Simulation summary

With r²SCAN ΔSCF on r²SCAN+rVV10 geometries, we obtain for a C atom (bonded to 3 F and C; one of 2 alike) of intact adsorbed hexafluoroacetylacetone (enol) on am-HfO2 with a surface F concentration of 6.7 at./nm² (coverage 0.84 per nm²) (remark: its lab check passed, but had no case like this; one small patch, and a learned potential made the glass; the surface is metastable, as it has a lower form; a bond of the surface opens) a C 1s binding energy (referenced to the vacuum level of the adsorbate-free surface, calibrated to one measured line) of 297.56 eV.
With HSE06 on r²SCAN geometries, we obtain for a Ga atom (bonded to 4 O; 3.82 Å from the defect) at an O vacancy (charge 0; the missing O was bonded to 2 Ga and 1 Zn; nearest metals Zn at 1.3 Å, Ga at 1.6 Å, Ga at 2.8 Å, Ga at 3.2 Å and Ga at 3.5 Å) in amorphous Ga-Zn oxide (Ga:Zn = 2:1) (remark: such values missed their lab check; a learned potential made the glass; includes a lasting rearrangement of the glass) a ⁷¹Ga quadrupole coupling constant (C_Q) of -13.2 MHz.
With HSE06, we obtain for migration of the Ca interstitial in rhombohedral LaAlO3 in R-3c, rhombohedral (path: the lowest for long-range travel along one line, charge +2) (remark: an unconfirmed saddle; not checked against measurements) an activation barrier for hopping of 1.40 eV.
Calculations on Rh(C2H4)2* → Rh(C2H4)* + C2H4* on Rh(100) with harmonic transition-state theory on optB88-vdW//rev-vdW-DF2 (remark: the same calculation in rev-vdW-DF2 missed its lab check on barriers) yield a log10 of the rate constant of the forward reaction in s⁻¹ at 200 °C of 11.0, a log10 of the rate constant of the forward reaction in s⁻¹ at 300 °C of 11.4, a log10 of the rate constant of the forward reaction in s⁻¹ at 400 °C of 11.7 and a base-10 logarithm of the per-site reverse rate constant in s⁻¹ at 300 °C and unit coverages of 10.5.
With HSE06 on r²SCAN geometries, we obtain for an O atom (bonded to 2 In and 2 Zn; 2.87 Å from the defect) (the lower in coupling of 2 such) at an O vacancy holding one H (charge -1; as H on metal; the missing O was bonded to 2 In and 2 Zn; nearest metals Zn at 1.9 Å, In at 2.1 Å, Zn at 2.4 Å, In at 2.5 Å and Zn at 2.9 Å) in a-InZnO (In:Zn = 1:2) (remark: such values missed their lab check; a learned potential made the glass; it may ionize in a larger cell; metals trap two of the electrons, and in HSE06 such forms are almost never as stable as charge +1; includes a lasting rearrangement of the glass) a ¹⁷O QCC (C_Q) of -2.51 MHz.
Calculations on Cl on C's site next to Sc on Si's site in 4H-SiC in P63mc (in its lowest form at each charge) with DD-r²SCAN (remark: not checked against measurements) yield an Ω_rel at q = 0 of 21.0 Å^3, a slope of the defect formation energy versus biaxial strain in the (001) plane (tensile positive) for charge state 0 of -726 meV/%, a rate of change of the formation energy with uniaxial-stress tensile strain along [100], q = 0, lowest value over orientations of -301 meV/% and a strain sensitivity of the defect formation energy under [100] uniaxial tensile stress, signed maximum over orientations (q = 0) of -267 meV/%.
With rev-vdW-DF2, we obtain for H adatom on Ni-terminated δ-Ni2Si(100) (b < a < c setting) with 9.6 SiCl nm⁻² preadsorbed (1.05 nm² cell) (remark: an adsorbed state may be short-lived) a sum of net atomic Bader charges over the adsorbate of -0.33 e, a work function change upon adsorption, ΔΦ of 0.01 eV and a top harmonic vibrational frequency of the adsorbed species of 1638 1/cm.
Calculations on the point defect Ba_{In} in w-InN with HSE06 yield a shortest Ba–N bond length, q = 0 of 2.48 Å, a displacement of Ba from the lattice site in charge state 0 of 0.23 Å, a shortest Ba–N bond length, q = -1 of 2.49 Å and a displacement of Ba from the lattice site in charge state -1 of 0.09 Å.
With r²SCAN+rVV10, we obtain for a wurtzite-phase Zn0.67Mg0.33O (0001) layer between two grounded C-terminated TaC (111) contacts (8 cation planes thick, ordered alloy with zigzag chains of the rarer cation, rock-salt TaC strained to fit the film, abrupt single-domain model) (remark: not checked against measurements) an εzz at the film center (relative to bulk at the same in-plane lattice) of 0.6 % and an avg. out-of-plane polar cation–anion offset (bulk) of 0.61 Å.
With r2SCAN, we obtain for the point defect N_{i} in C1 Mo2 in Pbcn, orthorhombic (most stable site, N takes a site of C and pushes that atom out, N next to 6 Mo and 1 C, host C displaced off the lattice sites, N taken from N2 gas) (remark: not checked against measurements; the lowest interstitial has a host atom off its site, which may take a high barrier to reach; in the undisturbed crystal it would dissolve less, bind to vacancies more strongly and perhaps move faster) an energy of solution ΔE_sol (ZPE not included) of 0.63 eV and a solution energy E_sol including zero-point energy of 0.65 eV.
With r²SCAN+rVV10, we obtain for the reaction N-H* + N-SiHCl2* → (N)2SiHCl* + HCl (later ligand exchange; following N-H* + SiHCl3 → N-SiHCl2* + HCl; the grafted Si is bonded to one NH of the surface) on β-Si3N4(0001) surface with 6.0 NH2/nm² and 6.0 NH/nm² (1.50 nm² cell) (remark: this method missed its lab check on barriers; a higher saddle may lie on the way; the path ends above the lowest product, and the step's own rise may be far lower; the saddle covers only a later part of the step) an energetic span of the reaction path, desorption included (largest rise from any state to a later one) of 1.88 eV.
With r²SCAN+rVV10, we obtain for the etch step HF(g) → F (on 1 Ru) + H (on 3 Ru) (HF breaking its H-F bond) on bare Ru(10-10) (0.92 nm² cell) (remark: not checked against measurements; its electronic state is in doubt; r2SCAN+rVV10's magnetism here may be an artefact) a TS energy relative to separated reactants of -0.22 eV.
With HSE06 (relaxed in HSE06), we obtain for F on O's site in amorphous In-Zn oxide (In:Zn = 2:1) (at an O site originally bonded to In at 2.09 Å, In at 2.09 Å, In at 2.12 Å) (remark: a learned potential made the glass; not checked against measurements; one site in one model) a Fermi level, counted upwards from the conduction band minimum, at which the ion takes two electrons and parts into a neutral O vacancy and a distant ion (charge +1) of 0.91 eV.
Calculations on a Zn atom (bonded to 4 O; 2.96 Å from the defect) at an O vacancy holding one H (charge -1; as H on metal; the missing O was bonded to 1 Ga and 3 Zn; nearest metals Zn at 1.3 Å, Ga at 1.7 Å, Zn at 2.0 Å, Zn at 2.1 Å and Zn at 3.2 Å) in amorphous Ga-Zn oxide (Ga:Zn = 1:2) with LAK on r²SCAN geometries (remark: such values missed their lab check; a learned potential made the glass; it may ionize in a larger cell; metals trap two of the electrons, and in HSE06 such forms are almost never as stable as charge +1) yield a C_Q (e²qQ/h) of ⁶⁷Zn of -25.7 MHz.
Calculations on a shorted capacitor of tetragonal (P4mm) PbTiO3 (001) between Rh(001) electrodes (16 cation planes thick, ending in TiO2 below and PbO above, fcc Rh strained to fit the film, abrupt single-domain model, polarized away from the top interface) with LDA on r²SCAN+rVV10 geometries (remark: not checked against measurements; carriers spilled into the film in r2SCAN+rVV10, so barriers and fields reflect a pinned band edge, not the interface) yield an out-of-plane electric field in the film (negative when opposite to the polarization) of -3.7 MV/cm.
Calculations on randomly placed Si atoms on Al sites in RhAl in Pm-3m (6.1 per 100 lattice sites, or 12% of the Al sites) with PBEsol yield a root mean square deviation (RMSD) of atomic positions from the lattice sites of 0.04 Å and an ε_max, largest principal strain against the volume-matched perfect crystal, in any cell, ±2 pp of 0.4 %.